Calculated properties

HSE06@PBE run on β-Ga2O3(100), 17.9 Å film finished: calculated band gap = 3.98 eV [measured: bulk Ga2O3 (β, C2/m): optical gap 4.7 eV (single crystal, (100) face, UV transmission)]